Calculated properties

Task: estimate the r2SCAN ΔSCF on r2SCAN+rVV10 geometries result for a surface O atom (bonded to H and Zn, and to B of the adsorbate; donating an H bond to O; 0.6 Å above the adsorbate-free surface's top heavy atom) beside intact adsorbed BF3 on hydroxylated wurtzite ZnO(0001), with 5.6 bridging OH per nm² (coverage 0.92 per nm²) (remark: its lab check passed, but had no case like this; the slab has an unscreened polarization field; a bond of the surface opens).
Answer: final-state (screening) part of the O 1s shift (relative to the substrate's own line) 1.64 eV